Calculated properties

We ran TASK on interstitial Na near the interface of HfO2/SiO2 on Si(001) (model 2) (2.8 Å into the amorphous SiO2 from interface 3, the second interface of SiO2 with HfO2, bonded to 2 O at charge +1) (remark: one site in one model; shallow levels aren't counted) and found that its stable charge across the gap of Si is 1 e.
We ran hybrid DFT (HSE06) on an O dangling bond (backed by one Si) with F in place of the O near the interface of SiO2 on Si(110) (5.8 Å from interface 1 on the amorphous SiO2 side) (remark: one site in one model; shallow levels aren't counted) and found that its stable charge across the gap of Si is 0.00 e.
We ran HISS on an interstitial O atom near the interface of a HfO2 layer on Si(001) (6.5 Å into the amorphous HfO2 from interface 1, the upper (001) face of Si against HfO2, bonded to 3 Hf + 1 O at charge 0, bonded to 3 Hf at charge -2) (remark: one site in one model; shallow levels aren't counted; includes a wider rearrangement of the stack; its depth differs with its charge) and found that its stable charge across the gap of Si is -2 e.